A full inhibitor layer of trimethoxy(propyl)silane (bound by Si(nPr)(OMe)3 → SiC6H15O3* + ½ H2) on bare Ru(0001) (1.57 nm² cell, 1.9 molecules per nm²) was studied in rev-vdW-DF2//r²SCAN+rVV10 (remark: r2SCAN+rVV10 missed its lab check on layers' densities and losses), where its mean reaction energy per molecule equals -1.05 eV and its ΔE_rxn for re-adsorbing the most weakly bound molecule equals -0.77 eV. Within rev-vdW-DF2//r²SCAN+rVV10, a full inhibitor layer of aniline (bound by aniline + Cl* → C6H6N* + HCl) on α-cristobalite SiO2(101) with 4.9 Cl per nm² (1.63 nm² cell, 4.9 molecules per nm²) (remark: r2SCAN+rVV10 missed its lab check on layers' densities and losses; this layer may not form) is found to have a mean reaction energy per molecule of -0.02 eV and a ΔE_rxn for re-adsorbing the most weakly bound molecule of -0.09 eV. A full inhibitor layer of butylamine (bound by BuNH2 + OH* → C4H10N* + H2O) on amorphous Al2O3 with 7.2 OH per nm² (1.11 nm² cell, 3.6 molecules per nm²) was studied in ωB97M-V//r²SCAN+rVV10 (remark: r2SCAN+rVV10 missed its lab check on layers' densities and losses; one patch of a glass that a learned potential made; some protons have moved; the full layer is unfavourable at 200 °C and 100 Pa; the slab has a lower form), where its mean reaction energy per molecule equals -0.04 eV and its ΔE_rxn for re-adsorbing the most weakly bound molecule equals 0.20 eV. A full inhibitor layer of pinacolborane (bound by HBpin → BC6H12O2* + ½ H2) on W (110), bare (1.48 nm² cell, 2.7 molecules per nm²) was studied in r²SCAN+rVV10 (remark: this method missed its lab check on layers' densities and losses; this form may be reached only by further steps), where its mean reaction energy per molecule equals -1.97 eV and its ΔE_rxn for re-adsorbing the most weakly bound molecule equals -1.52 eV. Within RPBE//r²SCAN+rVV10, a full inhibitor layer of butylphosphonic acid (bound by BuPO3H2 → PC4H10O3* + H*) on bare C54-TiSi2(001) (1.57 nm² cell, 3.8 molecules per nm²) (remark: r2SCAN+rVV10 missed its lab check on layers' densities and losses; sensitive to the site; the slab has a lower form) is found to have a mean reaction energy per molecule of -1.20 eV and a ΔE_rxn for re-adsorbing the most weakly bound molecule of 0.35 eV. A full inhibitor layer of benzoic acid (bound by PhCOOH → C7H5O2* + ½ H2) on Cu (111), bare (1.48 nm² cell, 5.4 molecules per nm²) was studied in r²SCAN+rVV10 (remark: this method missed its lab check on layers' densities and losses), where its mean reaction energy per molecule equals -1.13 eV and its ΔE_rxn for re-adsorbing the most weakly bound molecule equals -0.73 eV. Within optB88-vdW//r²SCAN+rVV10, a full inhibitor layer of trichloro(propyl)silane (bound by Si(nPr)Cl3 + H* → SiC3H7Cl2* + HCl) on amorphous Si3N4 film surface with NH2 and NH site densities of 4.3 and 4.3 nm⁻², respectively (1.16 nm² cell, 2.6 molecules per nm²) (remark: r2SCAN+rVV10 missed its lab check on layers' densities and losses; one patch of a glass that a learned potential made; sensitive to the site; the slab has a lower form) is found to have a mean reaction energy per molecule of -0.41 eV and a ΔE_rxn for re-adsorbing the most weakly bound molecule of -0.25 eV. Within r²SCAN+rVV10, a full inhibitor layer of bis(dimethylamino)dimethylsilane (bound by SiMe2(NMe2)2 + H* → SiC4H12N* + C2H7N) on amorphous TiO2 with 4.1 OH per 100 Å² of surface (1.46 nm² cell, 2.0 molecules per nm²) (remark: this method missed its lab check on layers' densities and losses; one patch of a glass that a learned potential made) is found to have a mean reaction energy per molecule of -1.31 eV and a ΔE_rxn for re-adsorbing the most weakly bound molecule of -1.12 eV. Within optB88-vdW//r²SCAN+rVV10, a full inhibitor layer of benzaldehyde (bound by benzaldehyde → C7H5O* + ½ H2) on Mo (110), bare (1.54 nm² cell, 2.0 molecules per nm²) (remark: r2SCAN+rVV10 missed its lab check on layers' densities and losses) is found to have a mean reaction energy per molecule of -3.32 eV and a ΔE_rxn for re-adsorbing the most weakly bound molecule of -3.41 eV. Within ωB97M-V//r²SCAN+rVV10, a full inhibitor layer of 1,2,4-triazole (bound by triazole + OH* → C2H2N3* + H2O) on amorphous HfO2 with 6.7 OH per 100 Å² of surface (1.19 nm² cell, 4.2 molecules per nm²) (remark: r2SCAN+rVV10 missed its lab check on layers' densities and losses; one patch of a glass that a learned potential made) is found to have a mean reaction energy per molecule of -0.43 eV and a ΔE_rxn for re-adsorbing the most weakly bound molecule of -0.23 eV. A full inhibitor layer of acetylacetone (enol) (bound by Hacac + H* → C5H7O2* + H2) on H-capped silicon (100)-(2×1) surface, one H on each atom of the dimers (1.18 nm² cell, 3.4 molecules per nm²) was studied in optB88-vdW//r²SCAN+rVV10 (remark: r2SCAN+rVV10 missed its lab check on layers' densities and losses; this layer may not form), where its mean reaction energy per molecule equals -0.55 eV and its ΔE_rxn for re-adsorbing the most weakly bound molecule equals -0.46 eV. Within rev-vdW-DF2//r²SCAN+rVV10, a full inhibitor layer of butanethiol (bound by BuSH + OH* → C4H9S* + H2O) on hydroxylated rutile SnO2(110), with 4.7 terminal OH and 4.7 bridging OH per nm² (1.29 nm² cell, 3.1 molecules per nm²) (remark: r2SCAN+rVV10 missed its lab check on layers' densities and losses; this layer may not form) is found to have a mean reaction energy per molecule of -0.22 eV and a ΔE_rxn for re-adsorbing the most weakly bound molecule of -0.12 eV.